Computed values

Q: What does PET-MAD-S 1.6 (machine-learned potential) give for Mg5Cd2O7 (I4/mmm) (+3% biaxial strain in the (001) plane)?
A: The mean atomic volume is 11 A^3/atom.

Q: What does PET-OMAD-S+D3(BJ) (machine-learned potential) give for Sb2SeTe2 (C2/m, monoclinic) (ε_biax = +1.5% in the (001) plane, all other strains zero)?
A: The strain energy is 3.918 meV per atom and the mean in-plane normal stress in the tension-positive convention is 1.420 GPa.

Q: What does HSE06@PBE give for Mg8S7Se (P3m1)?
A: The computed band-gap energy is 3.5 eV.

Q: What does PBEsol give for TiMo2Ni9 (R3m, rhombohedral) (-1% strain applied along the [0001] axis)?
A: The lattice parameter along the a axis is 5.029 Å, the cell parameter along the c axis is 18.68 Å, the ρ is 9.349 g/cm³, the mean nearest-neighbour distance is 2.488 Å, the minimum first-shell distance around Ni is 2.456 Å and the longest Ni–X distance (X = first-shell neighbor) is 2.612 Å.

Q: What does GFN1-xTB (tight binding) give for Cu (Fm-3m, cubic)?
A: The Hill-averaged shear modulus GH is 19.03 GPa, the isotropic Young's modulus in the Voigt–Reuss–Hill (VRH) scheme is 52.45 GPa, the C11 is 87.65 GPa, the C12 is 64.14 GPa, the C44 is 26.27 GPa and the ν (Hill average) is 0.379.
Measurements on it find a shear modulus of 48.3 GPa (293 K, 99.9% purity), a Young's modulus of 125 GPa (fcc), a C11 of 176.2 GPa (fcc), a C12 of 121 GPa (fcc, single crystal), a C44 of 75.4 GPa (fcc) and a Poisson's ratio of 0.33 (polycrystal, cast).

Q: What does LDA give for AlBP2 (P-62m, hexagonal) (remark: doubtful)?
A: The DOS within ~0.4 eV of EF is 0.091 states/eV per atom.

Q: What does PW91 give for YFe5 (P6/mmm, hexagonal) (-2% equibiaxial strain in (0001))?
A: The DOS within ~0.2 eV of EF is 0.858 states/eV per atom, the near-EF spin polarization is 2.57 % and the maximum site-projected spin moment is 1.938 μ_B.

Q: What does PBE give for LuYSn6 (P4/mmm, tetragonal)?
A: The E_form is -0.4 eV/atom.